First-principles data

1. A-site-ordered perovskite CaPd₃V₄O₁₂, Ga dopant on a vanadium site, 1 in 8: WC (remark: doubtful: it includes the strain energy of another functional's geometry) substitution energy 2.33 eV